crystal & system & method & nearest nonbonded approach of adsorbate Hf to surface Se [Å] & maximum change in Hf–Cl bond length upon adsorption [Å] \\
\hline
HfCl4 adsorbed on a free monolayer of MoSe2 & coverage 0.66 per nm², intact & r2SCAN+rVV10 & 3.92 & 0.005 \\